{"compound": "cobalt(II) fluoride", "space_group": "P4_2/mnm", "system": "-0.8% biaxial strain in the (001) plane", "method": "HSE03", "magnetic moment [μ_B/atom]": 1.0}
{"compound": "MoCoO3F2", "space_group": "Cmcm", "method": "PBE+U", "magnetic moment [μ_B/atom]": 0.4}
{"compound": "IrCaSrO4", "space_group": "I4mm", "method": "RPBE", "magnetic moment [μ_B/atom]": 0.1}
{"compound": "V2Ta4SrO16", "space_group": "Amm2", "method": "PBE+U", "magnetic moment [μ_B/atom]": 0.0}
{"compound": "TaRuCoNi", "space_group": "F-43m", "method": "LDA (VWN)", "magnetic moment [μ_B/atom]": 0.5}
{"compound": "Cr3MnLi2O8", "space_group": "P6_3mc", "method": "DFT (PBE)", "magnetic moment [μ_B/atom]": 0.8}
{"compound": "Ni3Pt3Fe2", "space_group": "P4mm", "method": "DFT (PBE)", "magnetic moment [μ_B/atom]": 1.2}
{"compound": "VCr2Te4", "space_group": "C2/m", "method": "DFT (PBEsol)", "magnetic moment [μ_B/atom]": 1.1}
{"compound": "CaCu5-type Ni5Th", "system": "+1.5% biaxial strain in the (0001) plane", "method": "DFT (PBEsol)", "magnetic moment [μ_B/atom]": 0.2}
{"compound": "NiPd3FeMn3", "space_group": "Imm2", "system": "-3% uniaxial strain along [100]", "method": "DFT (PBEsol)", "remark": "not the ground state", "magnetic moment [μ_B/atom]": 2.0}
{"compound": "Mn3B2HfO8", "space_group": "Pmc2_1", "method": "PBE+U", "magnetic moment [μ_B/atom]": 0.4}
{"compound": "bcc Fe", "space_group": "Im-3m", "method": "DFT (PBE)", "magnetic moment [μ_B/atom]": 2.1, "expt.": "saturation moment per atom = 2.21 μB (0 K)"}